formula  space group  case  functional  work function [eV]
Pt5Si2(100) surface  C2/c  -  r2SCAN  5.06
Sr2Ga  Pnma  (001) surface  r²SCAN+rVV10  2.82
ZrCu2P2(10-13) surface  P-3m1  -  r2SCAN  4.44
YCoNi(103) surface  Imma  -  r2SCAN  3.32
Pd2Pt3(103) surface  I4/mmm  -  r2SCAN  5.31
Pd2In  Pnma  (013) surface  r2SCAN  4.63
Zr5TiN6(10-1) surface  C2/m  -  r2SCAN  2.21
Cu3AsSe4(102) surface  I-42m  -  r²SCAN+rVV10  5.39
W3Al2Si4(001) surface  C2  -  r2SCAN  4.32
AgSn2P(21-34) surface  R-3m  -  r2SCAN  4.28
Fe7Ni3(510) surface  C2/m  -  r2SCAN  4.78
Zr2CuGe2(31-1) surface  C2/m  -  r2SCAN  4.18
ThSc2Fe9(01-12) surface  R-3m  -  r2SCAN  3.82
Y5Ir3(100) surface  P4/ncc  -  r2SCAN  3.22
InTe2(001) surface  Cmcm  -  r²SCAN+rVV10  4.42
ScRh4In3(116) surface  I4/mmm  -  LDA  4.56